monoclinic Sb3PS2Se4 (Cm) / MACE-MPA-0+D3(BJ) (machine-learned potential) / formation enthalpy -0.21 eV per atom
orthorhombic Rb2PdF2Br2 (Pmm2), cell parameters taken from Rb2PdF2Cl2 / LAK / calculated Eg 1.53 eV
monoclinic NaTlCdSe2 (C2/m) / TPSSh / calculated Eg 1.53 eV
trigonal HfSnPtS6 (P3m1) / r2SCAN+rVV10 / effective mass of electrons 0.53 mₑ
monoclinic Ba2SmZrO6 (C2/m) / HSE06 hybrid DFT / net magnetic moment μ 0.40 μ_B/atom
trigonal Mn2AlSi2 (P-3m1) / r2SCAN meta-GGA (remark: not the ground state) / formation enthalpy -0.15 eV per atom
rhombohedral Zr2InN (R-3m) / MS0 / formation enthalpy -1.14 eV per atom
rhombohedral Hg3ZnSeTe3 (R3m) / HSEsol / calculated Eg 0.00 eV